1. MoF5 + (CH3)3CNH2 → Mo((CH3)3CNH)F4 + HF (protonolysis, gas phase): r²SCAN-D4//ωB97X-D3(BJ) (remark: the same calculation in ωB97M-V missed its lab check on transition metals' reaction enthalpies) heat of reaction ΔH at 298 K -37.4 kJ mol⁻¹
2. zinc-blende InP (space group F-43m), Cd on In's site next to Si on In's site, charge 0: DFT-r2SCAN (remark: such values missed their lab check, which had only other elements; one k-point can split like atoms by about 0.3 eV) initial-state ΔBE(P 2p) vs. defect-free crystal (single atom at r = 4.4 Å from defect center) -0.31 eV, initial-state ΔBE(In 3d) vs. defect-free crystal (single atom at r = 4.6 Å from defect center) 0.16 eV, In 3d binding-energy shift from the defect-free crystal in the initial-state approximation (average of 4 atoms 5.4 Å from the defect center) 0.18 eV
3. the reaction Co(CH2CHCH2)(CO)3* → Co(CH2CHCH)(CO)3* + H* on Co/Si-terminated CoSi(100) precovered with 14.1 Si per nm², 1.56 nm² cell: harmonic transition-state theory on optB88-vdW//rev-vdW-DF2 (remark: the same calculation in rev-vdW-DF2 missed its lab check on clean surfaces' barriers; the surface itself rearranges) base-10 logarithm of the forward reaction rate constant in s⁻¹ at 200 °C 4.3, base-10 logarithm of the forward reaction rate constant in s⁻¹ at 300 °C 6.0, base-10 logarithm of the forward reaction rate constant in s⁻¹ at 400 °C 7.1, log₁₀ of the surface reaction probability per collision from the gas phase at 300 °C -4.2
4. the reaction CH2CCH2O* → CH2CCH2* + O* on Co(0001): rev-vdW-DF2 (remark: not checked against measurements; the program warned about an electronic state) ΔE_rxn (species adsorbed separately) -0.64 eV
5. B1 MgO, pair made of Mg-site B and O-site F, charge +1, spin 1/2, about Cs symmetry, nucleus: B with 3 O at 1.51 to 1.53 Å and 3 Mg at 2.53 to 2.54 Å, part of the defect and with the most spin: DFT-HSE06 (remark: in a test radical the isotropic part was over 25% off the all-electron value) principal ¹¹B hyperfine coupling constant of smallest magnitude 559 MHz, ¹¹B principal hyperfine component A2 (intermediate in magnitude) 560 MHz, largest-magnitude principal value of the ¹¹B hyperfine tensor 671 MHz, core spin-polarisation contribution to the ¹¹B Fermi contact term -35.1 MHz
6. clean Si(111)-2×2 with adatoms, reaction InCH3(g) → InCH3* (adsorption of a growth species), 1.54 nm² cell: RPBE//r²SCAN+rVV10 (remark: not checked against measurements; includes a rearrangement of the surface) adsorption energy (negative values indicate binding) -1.21 eV
7. GaSb-I, Sb-on-Ga antisite, spin state with total moment 0 μB for defect charge +2 and 1 μB for defect charge +1: HSE06 + one-dimensional multiphonon theory (remark: other routes probably dominate; depends on where the coupling is taken; such values missed their lab check badly, and real capture can be far faster) direct multiphonon hole capture cross-section at 300 K, charge state +1 4e-20 cm², direct multiphonon hole capture cross-section at 150 K, charge state +1 5.6e-22 cm², direct multiphonon hole capture cross-section at 450 K, charge state +1 3.1e-19 cm², hole capture coefficient Cp at 300 K by direct multiphonon capture, initial charge state +1 6.9e-13 cm³/s, local Arrhenius activation energy of the cross-section for capturing a hole at charge +1, near 300 K 0.15 eV
8. Si2H6(ads) → SiH3SiH2(ads) + H(ads) on WSi2(112) (tetragonal, Si termination, F precoverage 16.9 nm⁻²), lateral cell area: 1.24 nm²: harmonic transition-state theory on rev-vdW-DF2 (remark: this method missed its lab check on clean surfaces' barriers; the surface itself rearranges; the layer rearranges into a lower form than its reference; the layer has a lower arrangement that the search missed; counts from the reactant's rearranged layer; the top may be too high, as its layer is in a higher form than the reactant's; may include a further rebuilding of the surface) base-10 logarithm of the forward reaction rate constant in s⁻¹ at 200 °C -5.0, base-10 logarithm of the forward reaction rate constant in s⁻¹ at 300 °C -2.1, base-10 logarithm of the forward reaction rate constant in s⁻¹ at 400 °C 0.0, log10 of the site-normalized backward rate constant in s⁻¹ at unit coverages, 300 °C 3.1
9. uncovered (110) face of tungsten, F atom (in F3W; bonded to W, and to W of the surface; one of 2 alike) of the adsorbed product of the step WF4* → WF3* + F* (earlier: WF6 dissociates at its bond to F, then the fragment gives F to the face), adsorbed at a surface density of 0.88 × 10¹⁴ per cm²: r²SCAN on r²SCAN+rVV10 geometries (remark: the product may have lower forms) net Bader charge of the fluorine atom in the ground state -0.69 e, Q_Bader of F (final state, incl. core-hole charge) -0.04 e, Bader electrons gained by the adsorbate upon core-hole creation (overestimates the charge transfer) 0.72
10. TaSi2 (space group P6222), bound P–vacancy pair, with the vacancy on the Ta site,: DFT-r2SCAN (remark: not checked against measurements) log₁₀ cv for 50% P trapping at 100 °C (cv in vacancies per host atom) -39.8, log₁₀ cv for 50% P trapping at 400 °C (cv in vacancies per host atom) -22.7, log₁₀ cv for 50% P trapping at 800 °C (cv in vacancies per host atom) -14.8
11. conversion of HF and Hf(OH)3(OHfF3) to HfF4 and Hf(OH)4 in an aqueous medium, undissociated species, c = 1 mol/L, pure H2O as implicit solvent only: ωB97M-V/SMD//B3LYP-D4 (remark: checked against only a few measurements; the continuum hydrates HF too weakly) Gibbs free energy of reaction at 25 °C -31.5 kJ mol⁻¹, reaction energy (electronic, no ZPE or thermal corrections) -18.7 kJ mol⁻¹
12. gas-phase dissociative electron attachment e⁻ + TeMe(NEt2) → TeMe + NEt2⁻: B2GP-PLYP-D3(BJ)//ωB97X-D3(BJ) (remark: not checked against measurements) thermodynamic threshold energy at 0 K 1.02 eV